First-principles data

Within PBEsol, a (11-20) slab of Ba-Pt-Cu compound Ba₂PtCu (space group R3m) (4.4 Å thick film) is found to have a surface energy of 0.59 J/m^2. Within HSE06, a (010) slab of sodium nickel oxide NaNiO₂ (space group P2₁/c) (4.5 Å thick film) (remark: doubtful: it includes the strain energy of another functional's geometry) is found to have a surface energy of 1.24 J/m^2. Within PBEsol+D3(BJ), a (10-10) slab of cadmium mercury sulfide CdHgS₂ (space group R-3m) (5.9 Å thick film) (remark: doubtful: it includes the strain energy of another functional's geometry) is found to have a surface energy of 0.49 J/m^2. Within r2SCAN, a (100) slab of Ni-In-Sn compound Ni₂InSn₂ (space group Pmmn) (8.8 Å thick film) is found to have a surface energy of 0.73 J/m^2. A (311) slab of L12 Ir₃V (6.9 Å thick film) was studied in HSE12s (remark: doubtful: it includes the strain energy of another functional's geometry), where its surface energy equals 3.67 J/m^2. Within mBEEF, a (001) slab of calcium nickel silicide CaNiSi₂ (space group Cmcm) (3.9 Å thick film) (remark: doubtful: it includes the strain energy of another functional's geometry) is found to have a surface energy of 1.25 J/m^2. A (110) slab of Hf-Ti-Mo-Pd compound HfTiMoPd (space group P4mm) (9.1 Å thick film) was studied in r2SCAN+rVV10 (remark: doubtful: it includes the strain energy of another functional's geometry), where its surface energy equals 2.43 J/m^2. Within optPBE-vdW, the (110) surface of Ni2CuAl (space group Pmmm) (8.2 Å film) is found to have a surface energy of 1.65 J/m^2. A (110) slab of titanium ruthenium cobalt germanide TiRuCoGe (space group F-43m) (4.2 Å thick film) was studied in PBEsol, where its surface energy equals 1.92 J/m^2. A (010) slab of Al₄InP₂As₃ (space group Cm) (6.0 Å thick film) was studied in HISS (remark: doubtful: it includes the strain energy of another functional's geometry), where its surface energy equals 0.95 J/m^2. A (110) slab of Sc-Au-Zn-Al compound ScAuZnAl (space group F-43m) (9.1 Å thick film) was studied in HSE06 (remark: doubtful: it includes the strain energy of another functional's geometry), where its surface energy equals 1.09 J/m^2. The (100) surface of Ba2Bi2S5 (space group C2/m) (11.8 Å film) was studied in LDA (remark: doubtful: it includes the strain energy of another functional's geometry), where its surface energy equals 0.40 J/m^2. A (110) slab of Ga₂AsSb (space group Pmn2₁) (8.1 Å thick film) was studied in r2SCAN, where its surface energy equals 0.78 J/m^2. Within r2SCAN, a (100) slab of hafnium titanium phosphide HfTi₃P₂ (space group I4mm) (7.2 Å thick film) is found to have a surface energy of 2.09 J/m^2. Within HSE06, a (110) slab of Y-Zn-In compound Y₈Zn₂In (space group C2/m) (14.4 Å thick film) (remark: doubtful: it includes the strain energy of another functional's geometry) is found to have a surface energy of 1.08 J/m^2. Within HSE06, a (11-20) slab of rubidium potassium cadmium phosphide Rb₂K₂CdP₂ (space group R-3m) (11.6 Å thick film) is found to have a surface energy of 0.24 J/m^2.